DFT results

## GaAs (space group F-43m), Te_As at the (111) intrinsic stacking fault, charge +1
r2SCAN (VASP) results
remark: not checked against measurements; uncertain by about 0.005 eV from the potential step across the fault
segregation energy (on the site nearest the fault plane, negative if bound, from the side of the polar fault on which the guest's energy is lower): -0.046 eV

## Pt (space group Fm-3m), Pb substituting for Pt at the (111) coherent twin boundary
PBEsol on r2SCAN geometries results
remark: not checked against measurements
segregation energy (on the site nearest the fault plane, negative if bound): -0.115 eV

## Si in place of one Cu atom 1.0 Å below the Al-terminated θ-CuAl2(001) surface
r2SCAN+rVV10 on rescaled rev-vdW-DF2 geometries results
remark: the same calculation in rev-vdW-DF2 missed its lab check on pure metals; reference state: run without spin, though it may be magnetic
segregation energy (from the like site 3.5 Å deep, negative if this site is favored): -0.28 eV

## InAs (space group F-43m), S substituting for As at the (111) coherent twin boundary, a rotation twin, charge +1
HSE06 on r2SCAN geometries results
remark: not checked against measurements
segregation energy (on the site nearest the fault plane, negative if bound, from the side of the polar fault on which the guest's energy is lower): -0.015 eV

## Rh (space group Fm-3m), Se substituting for Rh at the (111) coherent twin boundary
r²SCAN results
remark: not checked against measurements
segregation energy (on the site nearest the fault plane, negative if bound): -0.093 eV

## Ge in place of one Sc atom 2.6 Å below the Sc-terminated ScSi(010) surface, axes c < a < b
rev-vdW-DF2 results
remark: this method missed its lab check on pure metals; run without spin, though it may be magnetic; reference state: run without spin, though it may be magnetic
segregation energy (from the like site 4.8 Å deep, negative if this site is favored): -0.21 eV

## SiC (space group P63mc), Al substituting for Si at the (0001) single Shockley-type stacking fault, (3,1) in Zhdanov notation,, 4H polytype, Zhdanov numbers counted towards the Si face, charge -1
PBEsol on rescaled r2SCAN geometries (VASP) results
remark: not checked against measurements; uncertain by about 0.005 eV from the potential step across the fault
segregation energy (on the site nearest the fault plane, negative if bound, from the bulk's hexagonal site, from the side of the polar fault on which the guest's energy is lower): 0.014 eV
segregation energy (on the lowest site near the fault, negative if bound, from the bulk's hexagonal site, from the side of the polar fault on which the guest's energy is lower): -0.062 eV

## B in place of one Ti atom 0.2 Å below the TiN(100) surface, B relaxes off the site
RPBE on rescaled rev-vdW-DF2 geometries results
remark: the same calculation in rev-vdW-DF2 missed its lab check on pure metals; run without spin, though it may be magnetic; reference state: run without spin, though it may be magnetic
segregation energy (from the like site 4.2 Å deep, negative if this site is favored): -0.28 eV

## GaN (space group P63mc), Na interstitial at the (10-10) IDB* inversion domain boundary, charge +1
r²SCAN results
remark: not checked against measurements
segregation energy (on the lowest site in the fault, negative if bound): -1.147 eV

## W (space group Im-3m), S_W at the unstable stacking fault along the 1/2[1-11] slip path on (110)
PBEsol on r2SCAN geometries results
remark: not checked against measurements; a lower structure may be missing
segregation energy (on the site nearest the fault plane, negative if bound): -1.076 eV

## Au (space group Fm-3m), Au vacancy at the intrinsic stacking fault on (111)
RPBE on rescaled r2SCAN geometries (VASP) results
remark: not checked against measurements
segregation energy (on the site nearest the fault plane, negative if bound): 0.044 eV
segregation energy (on the lowest site near the fault, negative if bound): 0.003 eV

## AlRu (space group Pm-3m), copper replacing aluminum at the fault corresponding to the peak of the [001](110) GSFE curve
r²SCAN results
remark: not checked against measurements; this method probably overstates the magnetism; the straight path's top, though a path that relaxes sideways is lower
segregation energy (on the site nearest the fault plane, negative if bound): 0.344 eV
segregation energy (on the lowest site near the fault, negative if bound): 0.012 eV

## AlNi (space group Pm-3m), Pt substituting for Ni at the (110) antiphase boundary, with a shift of 1/2[1-11], after sliding sideways from the ideal structure
PBEsol on r2SCAN geometries results
remark: not checked against measurements
segregation energy (on the site nearest the fault plane, negative if bound): -0.219 eV

## Re (space group P63/mmc), calcium on a rhenium site at an I2-type (0001) stacking fault
PBEsol on r2SCAN geometries results
remark: not checked against measurements
segregation energy (on the site nearest the fault plane, negative if bound): -0.758 eV

## Al (space group Fm-3m), F in an interstitial site at the intrinsic (111) stacking fault
RPBE on rescaled r2SCAN geometries (VASP) results
remark: not checked against measurements
segregation energy (on the lowest site in the fault, negative if bound): -0.013 eV

## AlIr (space group Pm-3m), Sc substituting for Al at the (110) antiphase boundary, with a shift of 1/2[1-11], after sliding sideways from the ideal structure
RPBE on r2SCAN geometries results
remark: not checked against measurements
segregation energy (on the site nearest the fault plane, negative if bound): 0.092 eV

## Ge (space group Fd-3m), Pb on Ge's site at the intrinsic stacking fault on (111), charge 0
HSE06 on r2SCAN geometries (VASP) results
remark: not checked against measurements
segregation energy (on the site nearest the fault plane, negative if bound): -0.050 eV

## Hf in place of one Si atom 1.4 Å below the Si-terminated MnP-type RhSi(011) surface, axes b < a < c
r2SCAN+rVV10 on rescaled rev-vdW-DF2 geometries results
remark: the same calculation in rev-vdW-DF2 missed its lab check on pure metals; a whole plane shifted sideways, so it may depend on the slab's size; reference state: a whole plane shifted sideways, so it may depend on the slab's size
segregation energy (from the like site 4.2 Å deep, negative if this site is favored): -0.11 eV

## AlP (space group F-43m), Ti on Al's site at the intrinsic stacking fault on (111), charge +1
HSE06 on r2SCAN geometries (VASP) results
remark: not checked against measurements; uncertain by about 0.005 eV from the potential step across the fault
segregation energy (on the site nearest the fault plane, negative if bound, from the side of the polar fault on which the guest's energy is lower): 0.003 eV
segregation energy (on the lowest site near the fault, negative if bound, from the side of the polar fault on which the guest's energy is lower): -0.007 eV

## AlAs (space group F-43m), As vacancy at the antiphase boundary on (110), after sliding sideways from the ideal structure, charge +1
PBEsol on r2SCAN geometries results
remark: not checked against measurements; the reference site may not be converged
segregation energy (on the site nearest the fault plane, negative if bound): -1.156 eV

## WSi2 (space group I4/mmm), Co substituting for W at the (110) stacking fault, with a shift of 1/4[1-11]
PBEsol on r2SCAN geometries results
remark: not checked against measurements; the guest's magnetic state differs between sites; this method finds another magnetic state
segregation energy (on the site nearest the fault plane, negative if bound): 0.075 eV
segregation energy (on the lowest site near the fault, negative if bound): -0.331 eV

## Ta (space group Im-3m), Ir on Ta's site at the top of the slip by 1/2[1-11] on (110)
RPBE on r2SCAN geometries results
remark: not checked against measurements
segregation energy (on the site nearest the fault plane, negative if bound): 0.218 eV
segregation energy (on the lowest site near the fault, negative if bound): 0.020 eV

## Ag (space group Fm-3m), Si_Ag at the unstable stacking fault along the 1/6[11-2] slip path on (111)
PBEsol on r2SCAN geometries results
remark: not checked against measurements
segregation energy (on the site nearest the fault plane, negative if bound): -0.058 eV

## BN (space group F-43m), Zr substituting for B at the (111) coherent twin boundary, a rotation twin, charge +1
r²SCAN results
remark: not checked against measurements
segregation energy (on the site nearest the fault plane, negative if bound, from the side of the polar fault on which the guest's energy is lower): -0.126 eV
segregation energy (on the lowest site near the fault, negative if bound, from the side of the polar fault on which the guest's energy is lower): -0.598 eV